Computed values

Compound & Symmetry & Functional & Result \\
\hline
rhombohedral FeMoO3 & R-3 & r²SCAN+U & density 5.98 g/cm³; energy above competing phases 15 meV/atom \\
orthorhombic BeWN2 & Pnnm & DFT (r2SCAN) & density 10.30 g/cm³; energy above competing phases 11 meV/atom; cohesive energy 6.24 eV/atom \\
monoclinic Mo9Ge & C2/m & DFT-PBEsol & density 10.25 g/cm³; states at Fermi level 0.55 per eV per atom \\
orthorhombic NaTiHg & Pmm2 & DFT (r2SCAN) & density 6.45 g/cm³; energy above competing phases 59 meV/atom; cohesive energy 2.21 eV/atom; states at Fermi level 0.58 per eV per atom \\